First-principles data

## hydroxylated m-ZrO$_{2}$($\bar{1}$11) at a bridging OH coverage of 4.5 nm⁻², Zr atom (in C6H17N2OZr; bonded to 2 N and O, and to 2 O of the surface) of the adsorbed product of the step O-Zr(NEtMe)3* + H2O → O-Zr(NEtMe)2(OH)* + HNEtMe (earlier: Zr(NEtMe)4 binds at O-H and loses NEtMe as HNEtMe), adsorption density 0.75 nm⁻²
r2SCAN ΔSCF on r2SCAN+rVV10 geometries results
remark: its lab check passed, but had no case like this; the product may have lower forms; less sure for a transition metal in a compound
Zr 3d5/2 relative binding energy (substrate line set to zero): -0.51 eV
initial-state contribution to the substrate-referenced zirconium 3d5/2 binding-energy shift: -0.62 eV
ΔBE_final(Zr 3d5/2) vs. substrate peak: 0.11 eV

## silanol-terminated SiO$_{2}$ (α-cristobalite, (101) face) with 4.9 single ≡Si–OH sites per nm², Zr atom (in C7H11NZr; bonded to N and 5 C, and to 2 O of the surface) of the adsorbed product of the step O-Zr(C5H5)(NMe2)2* + H → O-Zr(C5H5)(NMe2)* + HNMe2 (earlier: ZrCp(NMe2)3 binds at O-H and loses NMe2 as HNMe2), adsorption density 0.61 nm⁻²
PBEsol ΔSCF on r2SCAN+rVV10 geometries results
remark: not checked against measurements; the product may have lower forms; about the mean of a spin-split line; less sure for a transition metal in a compound
core-level Zr 3d5/2 binding-energy shift (relative to Zr bonded to 3 N and 5 C in gaseous ZrCp(NMe2)3): 0.35 eV